Simulation summary

With r²SCAN, we obtain for the (100) surface of BaLaFeO4 (space group I4mm, #107) (5.6 Å film) a largest local spin magnetic moment μ_spin of 3.939 Bohr magnetons.

Calculations on the (110) surface of Fr2NaFeCl6 (space group Fm-3m, #225) (7.3 Å film) with r2SCAN+rVV10 (remark: doubtful: the result may have an error that comes from the set-up or the analysis) yield a largest local spin magnetic moment μ_spin of 4.019 Bohr magnetons.